Simulation summary

Cd1 Cl6 K1 Sb1 (P312) ((0001)-plane biaxial strain: -1%) was studied in HISS+SOC (remark: without LO-TO splitting), where its highest-frequency Γ mode without LO–TO splitting equals 259 cm-1.
Within DFT (PBEsol), wurtzite-derived Zn2PN3 (+1% [100] uniaxial strain) (remark: without LO-TO splitting) is found to have a highest-frequency Γ mode without LO–TO splitting of 965 cm-1.
RuPt3 (Pmmm) was studied in DFT (PBEsol) (remark: without LO-TO splitting), where its highest-frequency Γ mode without LO–TO splitting equals 207 cm-1.
Al2In2NAsSb2 (Fmm2) was studied in r2SCAN meta-GGA (remark: without LO-TO splitting), where its highest-frequency Γ mode without LO–TO splitting equals 616 cm-1.
Cu3Au-type Pt3In (+2.25% [111] uniaxial strain) was studied in optB88-vdW (remark: without LO-TO splitting), where its highest-frequency Γ mode without LO–TO splitting equals 174 cm-1.
Within DFT (PBEsol), ordered In0.4Ga0.4Al0.2P (R3m) (remark: without LO-TO splitting) is found to have a highest-frequency Γ mode without LO–TO splitting of 437 cm-1.
Ag3 Se2 Ta1 Te2 (Cmm2) was studied in r2SCAN meta-GGA (remark: without LO-TO splitting), where its highest-frequency Γ mode without LO–TO splitting equals 255 cm-1.
the palladium silver arsenide Pd2AgAs (Fm-3m) was studied in GAM (remark: without LO-TO splitting), where its highest-frequency Γ mode without LO–TO splitting equals 178 cm-1.
Within DFT (PBEsol), As2 Ga4 N1 P1 (P-42m) (remark: without LO-TO splitting) is found to have a highest-frequency Γ mode without LO–TO splitting of 446 cm-1.
the copper aluminum sulfide Cu3AlS4 (I-42m) (+0.75% [001] uniaxial strain) was studied in r2SCAN meta-GGA (remark: without LO-TO splitting), where its highest-frequency Γ mode without LO–TO splitting equals 429 cm-1.
the copper gallium chloride CuGaCl4 (I-4) ((001)-plane biaxial strain: -2%) was studied in r2SCAN meta-GGA (remark: without LO-TO splitting), where its highest-frequency Γ mode without LO–TO splitting equals 356 cm-1.
the cadmium platinum arsenide CdPt5As (P4/mmm) (cell parameters taken from CdPt5P) was studied in r2SCAN meta-GGA (remark: without LO-TO splitting), where its highest-frequency Γ mode without LO–TO splitting equals 251 cm-1.
the Ca-Zn-Sn compound Ca2ZnSn (P4/mmm) was studied in PET-OMat-S (machine-learned potential) (remark: without LO-TO splitting), where its highest-frequency Γ mode without LO–TO splitting equals 195 cm-1.
ordered CuSn0.5Ge0.5Te2 (Fmm2) (cell parameters taken from Na2SnGeTe4) was studied in DFT (PBEsol) (remark: without LO-TO splitting), where its highest-frequency Γ mode without LO–TO splitting equals 172 cm-1.
Within PET-MAD-S 1.6 (machine-learned potential), the Cu-Pt-Ag compound CuPtAg4 (C2/m) (remark: without LO-TO splitting) is found to have a highest-frequency Γ mode without LO–TO splitting of 193 cm-1.
Within r2SCAN meta-GGA, ditantalum silicide (I4/mcm) ((110)-plane biaxial strain: +2.4%) (remark: without LO-TO splitting) is found to have a highest-frequency Γ mode without LO–TO splitting of 422 cm-1.